Calculated properties

Compound; Space group; Case; Functional; Remark; Result
AlAs; F-43m; arsenic recoil atom, 17.2 eV transferred to an atom coordinated to 4 Al, single event, 144 atoms per cell, 0 K, initial momentum along [0.75 0.4 1], 54° off the direction to a bonded atom, As lying 3.8 Å downrange at a lateral offset of 1.4 Å; r2SCAN molecular dynamics; -; PE at 674.3 fs, referenced to the perfect lattice 11.07 eV
WSe2; -; tungsten recoil atom, 2H form, one trajectory with 17.2 eV transferred to an atom bound to 6 selenium atoms, supercell of 150 atoms at 0 K on the r2SCAN+rVV10 lattice, initial momentum approx. 3° off [0001] and 48° off the direction toward a bonded neighbour, its line passing 0.2 Å from the Se site 4.9 Å further on; r2SCAN molecular dynamics; -; "PE at 10.65 fs, referenced to the perfect lattice 2.44 eV; PE at 13.51 fs, referenced to the perfect lattice 3.66 eV; PE at 19.72 fs, referenced to the perfect lattice 6.12 eV; PE at 31.16 fs, referenced to the perfect lattice 7.63 eV; PE at 45.78 fs, referenced to the perfect lattice 8.14 eV; PE at 67.23 fs, referenced to the perfect lattice 12.37 eV"
WS2; -; sulfur recoil atom, 2H form, one trajectory with 9.09 eV transferred to an atom bound to 3 tungsten atoms, supercell of 150 atoms at 0 K on the r2SCAN+rVV10 lattice, initial momentum approx. 3° off [000-1] and 128° off the direction toward a bonded neighbour, its line passing 0.2 Å from the W site 4.7 Å further on; r2SCAN; not checked against measurements; maximum potential energy along the trajectory relative to the perfect crystal 8.58 eV
GaP; F-43m; recoiling Ga atom, bonded to 4 P, 144-atom cell at 0 K, kicked along [-1 0.15 0.55], 46° from pointing at a bonded neighbour, on a line that passes 1.1 Å from the P atom 4.4 Å ahead, one trajectory after a recoil of 27.1 eV; r2SCAN molecular dynamics; -; "PE at 654.74 fs, referenced to the perfect lattice 13.42 eV; PE at 978.23 fs, referenced to the perfect lattice 11.36 eV"
Sb2Te3; -; tellurium recoil atom, tetradymite structure, PKA bonded to 3 Sb, 140-atom supercell at 0 K, r2SCAN+rVV10 lattice, recoil about 3° off a bond axis, pointing toward that neighbour, 3° from the nearest bond direction, 53° from the c axis, impact parameter 0.2 Å with the Sb atom 3.0 Å ahead, single trajectory at 35.7 eV recoil energy; r2SCAN; not checked against measurements; maximum potential energy along the trajectory relative to the perfect crystal 18.92 eV
GaN; P63mc; recoiling Ga atom, wurtzite structure, bonded to 4 N, 192-atom cell at 0 K, kicked about 3° off the line of one of its bonds, towards that neighbour, 3° from pointing at a bonded neighbour, 108° from the c axis, on a line that passes 0.1 Å from the N atom 1.9 Å ahead, one trajectory after a recoil of 27.1 eV; r2SCAN; not checked against measurements; maximum potential energy along the trajectory relative to the perfect crystal 22.94 eV
AlN; P63mc; aluminum recoil atom, wurtzite phase, 106 eV PKA bonded to 4 N, 192 atoms, T = 0 K, launched ~3° off [000-1] and 69° off the vector to a bonded neighbor, aimed to miss the N atom 3.1 Å ahead by 0.2 Å, one MD run; r2SCAN molecular dynamics; -; PE at 405.61 fs, referenced to the perfect lattice 26.79 eV
AlSb; F-43m; aluminum recoil atom, struck atom bonded to 4 Sb, 11.9 eV transferred, single event, 144 atoms per cell, 0 K, initial momentum ~3° off [110] and 38° off the direction to a bonded atom, Al lying 4.4 Å downrange at a lateral offset of 0.2 Å; PBEsol on r2SCAN geometries; not checked against measurements; maximum potential energy along the trajectory relative to the perfect crystal 8.37 eV